Q: What does TM give for LaSi2NbO8 (I-4m2)?
A: The volume is 11.9 Å^3/atom.